Simulation summary

formula; space group; system; theory; enthalpy of solution of Tc substituting for Zr [eV]; enthalpy of solution of Tc substituting for Zr at the solubility limit [eV]; volume change per Tc atom substituting for Zr [Å^3]
HfZr5N5; C2/m; dilute Tc solute; DFT (r2SCAN); 2.06; 2.75; -6.2